Computed values

We ran PET-MAD-S 1.6 (machine-learned potential) on a ZnCd4Te5(100) slab [Imm2, no. 44] (9.2 Å film) and found that its surface energy is 0.3 J/m².
We ran r²SCAN on substitutional Si on the P site (Si_P) in KH2PO3Te [Cm, no. 8] (1 in 4) and found that its net spin moment of the cell is 1 μB and its largest spin moment on one atom is 0.192 μB.
We ran GGA-PBEsol on a neutral O vacancy (site 1 of 4) in GeSiO4 [P21] (24-atom cell) and found that its mean outward shift of the defect site's first shell of neighbours is -0.277 Å and its largest shift of a host atom is 0.383 Å.
We ran SevenNet-0 (machine-learned potential) on a neutral Sr vacancy (V_Sr) in CaSrF4 [P4/mmm, no. 123] (48-atom cell, from the pure elements) and found that its formation energy is 12.1 eV.
We ran MEAM (force field) on Ni3Co [I4/mmm, no. 139] and found that its shear modulus (Hill average) is 93.21 GPa, its Young's modulus (Hill average) is 241.2 GPa, its elastic constant C11 is 272.4 GPa, its elastic constant C12 is 156.9 GPa, its elastic constant C13 is 155.9 GPa and its elastic constant C33 is 272.7 GPa.
When substitutional Au on the Pt site (Au_Pt) in Cu6NiPt [P4/mmm, no. 123] (1 in 4) is calculated with GGA-PBEsol, the lattice constant a is 3.621 Å, the lattice constant c is 7.181 Å, the mean distance from the doped site to its 12 nearest neighbours is 2.607 Å and the change in volume per atom is 0.462 %.
We ran GGA-PBEsol on a Zn3MgO4(010) slab [Cm, no. 8] (8.1 Å film) and found that its ionization energy is 5.9 eV.
We ran GGA-PBEsol on substitutional Hf on the Nb site (Hf_Nb) in NbTaLi2O6 [R3, no. 146] (1 in 4) and found that its lattice constant a is 5.151 Å, its lattice constant c is 13.86 Å, its mean distance from the doped site to its 6 nearest neighbours is 2.059 Å and its change in volume per atom is 1.040 %.
When an ultrathin sheet of Bi2Sb2S3Te3 [Cm, no. 8] (1 layer) is calculated with PBE+D3(BJ), the mean distance to the nearest neighbour is 2.796 Å, the height between the outermost atoms is 7.396 Å, the lattice constant a is 4.111 Å and the lattice constant b is 7.122 Å.
When a Ni2Fe3(0001) slab [R-3m, no. 166] (4.0 Å film) is calculated with PET-OMat-S (machine-learned potential), the surface energy is 2.3 J/m².
When a neutral Sb vacancy (V_Sb) (site 1 of 3) in GaIn3PSb3 [Pmm2, no. 25] (32-atom cell) is calculated with GGA-PBEsol (remark: doubtful: the moment doesn't fit the electron count, so bands are partly filled on this k-mesh), the net spin moment of the cell is 0.549 μB and the largest spin moment on one atom is 0.048 μB.
When the (11-20) surface of MgCdSSe [P3m1] (10.4 Å film) is calculated with GGA-PBEsol, the electron affinity is 4.0 eV.
When Ta3NbSi4C8 [P3m1] is calculated with PET-MAD-S 1.6 (machine-learned potential), the elastic constant C44 is 86.38 GPa and the Poisson's ratio (Hill average) is 0.273.
We ran GGA-PBEsol on a neutral Mn-on-Te antisite (Mn_Te) in MnTe [Cmc21, no. 36] (32-atom cell) and found that its mean outward shift of the defect site's first shell of neighbours is -0.862 Å and its largest shift of a host atom is 0.926 Å.
When Ni10Co2Fe3Mn [Pmm2, no. 25] (close pair) is calculated with DFT-LDA (remark: doubtful: it includes the strain energy of another functional's geometry), the interaction energy of the pair (negative for attraction) is -0.057 eV.
We ran revPBE+D3 on an In2GaPAs2(100) slab [I-4m2, no. 119] (8.4 Å film) and found that its electron affinity is 3.9 eV.